First-principles data

formula  system  functional  remark  ε(0/-1) relative to the valence band maximum of bixbyite In2O3 [eV]  transition level below conduction band of bixbyite In2O3 (0/-1) [eV]  E(0/-1) − EV, with EV of amorphous Al2O3 [eV]  (0/-1) charge transition level below the CBM of amorphous Al2O3 [eV]
H interstitial near the amorphous Al2O3/bixbyite In2O3(001) interface  4.9 Å into the amorphous Al2O3 from interface 2, bonded to 1 O at charge +1, bonded to 2 Al at charge -1  DFT-HSE06  one site in one model; a metastable level; this method missed its lab check  2.46  0.15  2.19  3.25